Formula & System & Functional & Remark & Result \\
\hline
gas-phase dissociation SiH2(iBu) → SiH(iBu) + H & - & ωB97M-V//ωB97X-D3(BJ) & not checked against measurements & bond dissociation energy at 0 K 2.74 eV \\
an O vacancy near the interface of Si4O5N2 on Si(001) & 2.8 Å into the amorphous Si4O5N2 from interface 1, at a site bonded to 2 Si & TASK & one site in one model; shallow levels aren't counted; includes a wider rearrangement of the stack & thermodynamically stable charge state across the entire band gap of Si 0.00 e \\